DFT results

We ran r²SCAN on RbCu3Br2Cl2 (C2) and found that its formation energy per atom is -0.88 eV/atom.
When Bi4O13Re2 (P1) is calculated with r²SCAN+rVV10, the formation energy per atom is -1.51 eV/atom.
We ran r²SCAN on CaGeMg4Sn2 (P4/mmm) and found that its formation energy per atom is -0.37 eV/atom.
We ran r²SCAN+rVV10 on O11S3Sr2 (P1) and found that its formation energy per atom is -2.14 eV/atom.
We ran rev-vdW-DF2 on NbOI2 (C2) and found that its formation energy per atom is -1.36 eV/atom.
When Ba2O6SiTi (Cm) is calculated with r²SCAN+rVV10, the formation energy per atom is -3.29 eV/atom.
When Cl3Sc (P6_3/mcm) is calculated with r²SCAN, the formation energy per atom is -2.37 eV/atom. Measurements on Cl3Sc (R-3) find a formation enthalpy of -925.1 kJ/mol (298 K).
We ran r²SCAN+rVV10 on AgFeS2 (I-42d) and found that its formation energy per atom is -0.42 eV/atom.
When NaScF4 (P4/nbm) is calculated with r²SCAN, the formation energy per atom is -3.82 eV/atom.
We ran r²SCAN on Ac2CsCuS3Se (Cmcm) and found that its formation energy per atom is -1.91 eV/atom.
We ran r²SCAN+rVV10 on AlNi2Te2 (R-3m) and found that its formation energy per atom is -0.36 eV/atom.
We ran r²SCAN+rVV10 on CaTe (P-6m2) (non-spin-polarized) and found that its formation energy per atom is -1.74 eV/atom. As measured, CaTe (B1, Fm-3m) has a formation enthalpy of -263.6 kJ/mol (298.15 K).
We ran r²SCAN+D4 on ZrCl2F (Cmcm) and found that its formation energy per atom is -2.56 eV/atom.
When HORb (P4/nmm) is calculated with r²SCAN, the formation energy per atom is -1.37 eV/atom. Experimentally, HORb (P21/m) has a formation enthalpy of -418 kJ/mol (298.15 K).
We ran r²SCAN on NiAs-type SeTi (non-spin-polarized) and found that its formation energy per atom is -1.00 eV/atom. As measured, SeTi (phase not stated) has a formation enthalpy of -222 kJ/mol (298.15 K, provisional value, uncertainty 42 kJ/mol, phase homogeneity range uncertain, calorimetry).
We ran PBEsol on Zr3Sn (Pm-3m) and found that its formation energy per atom is -0.42 eV/atom.